Calculated properties

the reaction TiH(CH3)Cl2* → Ti(CH3)Cl2* + H* on Al-terminated γ-TiAl(110); RPBE//rev-vdW-DF2; forward barrier Ea,fwd, referenced to the adsorbed reactant 0.53 eV
B–F bond cleavage in [B(OH)F2-F]⁻ by OH⁻ in aqueous solution, with 3 extra water molecules treated explicitly, 1 mol L⁻¹ etchant, via a dissociative pathway; DLPNO-CCSD(T)/CBS//B3LYP-D4 plus ωB97M-V/SMD solvation (remark: this method missed its lab check; continuum solvation is poor at so high a charge); activation free energy at 25 °C (largest rise from the reactants or any earlier minimum) 91.3 kJ/mol; base-10 logarithm of the per-bond Eyring rate in s⁻¹ at 25 °C and an etchant concentration of 1 mol L⁻¹ -3.2
reaction CH3C(O)OOH + GeH(OH)(GeH3)2 → CH3COOH + GeH(OH)(GeH3)(OGeH3) in aqueous solution, 1 M undissociated species in pure water, implicit solvent only; ωB97M-V/C-PCM//B3LYP-D4 (remark: checked against only a few measurements); ΔG at 25 °C -363.6 kJ/mol
hexagonal TaN (P-6m2), silicon atoms randomly occupying tantalum lattice sites, 2.9 defects per 100 lattice sites, i.e. 6% of the Ta sublattice; LDA on PBEsol geometries; density of states at the Fermi level 0.10 states/(eV atom)
OH on Ni(111); r2SCAN+rVV10//rev-vdW-DF2 (remark: the same calculation in rev-vdW-DF2 missed its lab check); formation energy relative to H2O(g) and H2(g) -0.72 eV
4H-SiC (P63mc) with P on 2.08% of the Si sites (1.0×10²¹ cm⁻³), periodic array of neutral dopants, site beside 4 C (quasi-cubic), at the undoped r2SCAN lattice, site symmetry 3m, no spin-orbit coupling; LAK on r2SCAN geometries (remark: the same calculation in HSE06 missed its lab check; another form is close in energy, and other methods may prefer it); optical mass for the same number of electrons added to the frozen bands of the undoped host 0.443 m0; unscreened ħω_p (undoped host, rigid bands, same electron concentration) 1.77 eV
gas-phase oxidative addition of Si2H6 to Pt(CH3)2(CO) to form Pt(SiH3)2(CH3)2(CO); ωB97X-D3(BJ) (remark: a species has a lower, rearranged form; the bond is only partly broken in the product); Hirshfeld charge on Pt in the product 0.30 e
aqueous cleavage of the Si-O bond of SiF2-O in the ring SiF2O(SiH2O)3 (a cluster model of SiO2) by HF with H3O⁺, associative reaction path, 1 M etchant as a preformed complex, 3 added explicit waters; r2SCAN-D4/SMD//B3LYP-D4 (remark: this method missed its lab check); activation free energy at 25 °C (largest rise from the reactants or any earlier minimum) 52.3 kJ/mol; log10(k_Eyring/s⁻¹) per bond at 25 °C with 1 mol/L pre-associated etchant 3.6
the gas-phase reaction TaCl5(PMe3) → TaCl5 + PMe3; PBE0-D3(BJ) (remark: not checked against measurements); enthalpy of bond dissociation at 298 K 139.2 kJ/mol; entropy of reaction, ΔS_rxn (T = 298 K, P = 1 bar) 158 J/(mol K)
gaseous WF2(NH2), name: amidodifluorotungsten; ωB97X-D3(BJ) (remark: a ground state's spin is unsure); Hirshfeld atomic charge of W 0.44 e; Hirshfeld partial charge on each fluorine atom -0.20 e; total Hirshfeld charge of the coordinated NH2 group -0.05 e; net Hirshfeld spin population at the W site 0.91; Hirshfeld atomic spin population of each F 0.01; Hirshfeld ρ_spin(NH2) 0.07
In-substituted GaN in the zinc blende structure, with an In cation site fraction of 16.7%, no applied stress, one SQS realization with cell contents Ga40In8N48; r2SCAN+rVV10; mean Bader net atomic charge on gallium 1.65 e; mean Bader net atomic charge on indium 1.55 e; mean Bader net atomic charge on nitrogen -1.63 e
monoclinic HfZrO4 (Pc), Al_Zr-H_i associate, polar orthorhombic phase, Hf and Zr in alternate (001) planes, charge 0, C1 symmetry, atom: the defect's H, with 1 O and 1 Hf as neighbours; r2SCAN (remark: further local modes may be missing); largest principal self-force constant with all other atoms frozen 42.1 eV/Å²; on-site force constant along the intermediate principal axis (all other atoms fixed) 4.28 eV/Å²; minimum principal value of the onsite force-constant tensor Φii (all other atoms clamped) 1.32 eV/Å²; decrease in harmonic zero-point energy on replacing hydrogen with deuterium 89 meV
gas-phase ligand exchange between ScBr3 and BH3 to form ScHBr2 and BH2Br; ωB97X-D3(BJ); first reactant's reacting Sc–Br bond length 2.41 Å; first-reactant Mayer bond order for the Sc–Br bond that undergoes reaction 1.12; Hirshfeld partial charge on the Sc atom of the first reactant 0.59 e; B–H interatomic distance for the bond undergoing reaction in the second reactant 1.20 Å; B-H Mayer BO (reacting bond, reactant 2) 0.98; Hirshfeld (stockholder) charge of boron in the second reactant 0.18 e
cubic WN (Pm-3m), diffusion of interstitial Mo; optB86b-vdW on r2SCAN geometries (remark: not checked against measurements; a lower path may be missing); 3D migration barrier 5.40 eV; transition-state solution energy of Mo, highest saddle, vs. elemental bulk Mo 5.55 eV
Mo(110) (clean surface), reaction [CHO2]* + Mo(CO)6 → [CHO2]Mo(CO)5* + CO at a full inhibitor layer of HCOOH (bound by HCOOH → CHO2* + ½ H2; 7.2 per nm²), simulation cell cross-section 1.54 nm²; r2SCAN+rVV10; length of the reacting Mo–O bond in the transition-state structure 2.62 Å; length of the reacting Mo–C bond in the transition-state structure 2.70 Å
cubic Si (Fd-3m), carbon interstitial at the 90° Shockley partial, Burgers vector 1/6⟨112⟩, line along ⟨110⟩, glide plane (111), core structure: glide set, with the double-period reconstruction, one defect per 15.4 Å of line; dielectric-dependent r2SCAN hybrid on r2SCAN geometries (remark: the same calculation in r2SCAN missed its lab check); binding energy to the dislocation in charge state 0 (positive = attractive) 1.90 eV
splitting of adsorbed N2 into 2 adsorbed nitrogen atoms on the rhodium (111) surface carrying 4.0 NH species per square nanometer, cell cross-section 1.01 nm^2; r2SCAN+rVV10//rev-vdW-DF2 (remark: the same calculation in rev-vdW-DF2 missed its lab check on clean surfaces' barriers; the slab's lower magnetic state isn't used); forward barrier Ea,fwd, referenced to the adsorbed reactant 2.45 eV; reverse barrier height, Eb,rev, from products at infinite separation on the surface 2.75 eV; apparent activation barrier, referenced to the gas-phase reactant 1.76 eV; coverage-induced shift of the transition-state energy from its clean-surface value, both relative to the gas phase 0.31 eV
ZrO2 (Pca2₁), (001) film, +2% biaxial strain, homogeneous switching via the tetragonal phase; LDA (remark: not checked against measurements); energy barrier for polarization reversal 45.2 meV per formula unit; Psp (half the switching charge along c) 50.2 μC cm⁻²
perovskite phase of SrTiO3, stress-free, space group Cc, pseudocubic axes a ≤ b ≤ c; r2SCAN+rVV10 (remark: its symmetry isn't settled); lattice constant a 3.894 Å; b-axis length 3.899 Å; c-axis length 3.899 Å; formula-unit volume 59.20 Å^3
ordinary bond between two Si atoms near the boundary between SiO2 and Si0.75Ge0.25(001) epitaxially strained to Si, 1.6 Å into the Si0.75Ge0.25 from interface 1, total charge 0, reaction: Si-Si + H2 → Si-H + H-Si; r2SCAN+rVV10 + transition-state theory with a kT/h prefactor (remark: one path at one site in one model; the reactants have a lower arrangement; not checked against measurements); log10 of the ZPE-corrected forward rate constant in s⁻¹ at 125 °C -5.6; log10 of the ZPE-corrected forward rate constant in s⁻¹ at 400 °C 2.2
orthorhombic HfO2 (Pca21), F_O defect, charge 0, spin 1/2, on the O site with 3 Hf at a mean 2.10 Å, about C1 symmetry, nucleus: Hf with 7 O at 2.03 to 2.27 Å, 5.77 Å from the atom with the most spin; PBEsol on HSE06 geometries (remark: this charge is never the stable one; the electron may be partly the host's own); spin density integrated over the atom's Voronoi cell 0.004 electrons
gaseous HMe-amd, name: N,N'-dimethylacetamidine; binary-encounter-Bethe (BEB) theory on Hartree-Fock orbitals with an ωB97M-V threshold (remark: not checked against measurements); electron energy at which the ionization cross section peaks 78 eV
WAl5 (P6322), (10-11) surface, outer planes as cut: Al/Al/Al/Al at depths of 0.0/0.3/0.6/0.9 Å, number 2 by rising energy of 2 such terminations, which differ deeper down; rev-vdW-DF2 (remark: not checked against measurements); surface formation energy (at mid-range chemical potentials) 1.65 J m-2; surface formation energy (Al-poor limit) 1.68 J m-2; surface formation energy (Al-rich limit) 1.62 J m-2
Ru(0001) (clean surface), RuO4 adsorbed on a full inhibitor layer of HCOOH (bound by HCOOH → CHO2* + ½ H2; 7.6 per nm²), simulation cell cross-section 1.57 nm²; r2SCAN+rVV10; shortest oxygen–ruthenium distance, from the molecule to the surface 1.96 Å; height of the precursor's Ru relative to the undisturbed layer's topmost non-H atom 1.0 Å; adsorbate net charge from Bader analysis -0.73 e
gas-phase ion-pair formation e⁻ + GeHMe → GeH⁺ + CH3⁻ + e⁻; CCSD(T)//ωB97X-D3(BJ) (remark: not checked against measurements); thermochemical onset at 0 K 10.40 eV
β-Si3N4(0001) substrate with reactive-site densities of 6.0 NH2/nm² and 6.0 NH/nm², reaction N-H* + BCl3 → N-BCl2* + HCl (first ligand exchange), periodic surface cell, 1.50 nm²; transition-state theory on r2SCAN+rVV10 (remark: this method missed its lab check on barriers; the saddle may be that of another motion); log10[k(100 °C)/s⁻¹], starting from the adsorbed state 0.9; log10[k(200 °C)/s⁻¹], starting from the adsorbed state 3.4; log10[k(300 °C)/s⁻¹], starting from the adsorbed state 5.1; log10[k(400 °C)/s⁻¹], starting from the adsorbed state 6.3
180° domain wall on the (31-40) plane in wurtzite AlP, IDB* with kinks 3.5 u.c. apart, migration step = shift of the existing kinks; r2SCAN+rVV10 (remark: not checked against measurements); domain wall energy 238.9 mJ/m²; domain-wall motion barrier per unit wall area 120.9 mJ/m²; zero-barrier field for rigid domain-wall motion at 0 K 32 MV/cm; polarization change across the domain wall 184.6 μC cm⁻²
gaseous 1,3-C4H6⁺, doublet, cation of: 1,3-butadiene; ωB97X-D3(BJ); charge on each CH2 unit by Hirshfeld partitioning 0.35 e; charge on each CH unit by Hirshfeld partitioning 0.15 e; sum of Hirshfeld atomic spin populations within each CH2 group 0.42; sum of Hirshfeld atomic spin populations within each CH group 0.08
H atom transfer from adsorbed CH3CCH to the Al-terminated RuAl(100) surface, leaving CH2CCH*; harmonic transition-state theory on RPBE//rev-vdW-DF2 (remark: the program warned about an electronic state); log10(k1/s⁻¹), forward step, T = 200 °C -4.7; log10(k1/s⁻¹), forward step, T = 300 °C -1.6; log10(k1/s⁻¹), forward step, T = 400 °C 0.5
the reaction BNB* → BN* + B* on Ir(111); rev-vdW-DF2 (remark: not checked against measurements); surface reaction energy ΔE, each adsorbate in its own cell 0.93 eV
a 3-layer stack of MoSe2 in AbA BcB AbA stacking, sites lettered from the bottom, anions in capitals, doped by two symmetric gates, carriers at 300 K, atoms held fixed; rev-vdW-DF2 (remark: not checked against measurements; rough if the carriers fill a light pocket); Fermi level measured upward from the valence band edge for a 2D hole concentration of 3×10¹³ cm⁻² -63 meV; Fermi level measured upward from the valence band edge for a 2D hole concentration of 1×10¹³ cm⁻² -7 meV; Fermi level measured upward from the valence band edge for a 2D hole concentration of 0.3×10¹³ cm⁻² 33 meV; EF − E_CBM at an electron doping of 0.3×10¹³ cm⁻² -70 meV; EF − E_CBM at an electron doping of 1×10¹³ cm⁻² -37 meV; EF − E_CBM at an electron doping of 3×10¹³ cm⁻² -3 meV
gas-phase dissociative electron attachment e⁻ + Si(SiMe3)F2 → Si(SiMe3)F + F⁻; PBE0-D3(BJ)//ωB97X-D3(BJ) (remark: not checked against measurements); thermochemical onset at 0 K 2.39 eV